DFT results

Calculations on LiEuP3O9 (P-1, #2) with DFT-r2SCAN yield a nearest neighbours (P–O) of 1.49 Å, a nearest neighbours (Li–O) of 1.96 Å and a nearest neighbours (Eu–O) of 2.48 Å.

Calculations on KUSi2O7 (P4/mbm) with r²SCAN+U yield a sizes of spin moments (with spin-orbit coupling, U) of 0.82 μB.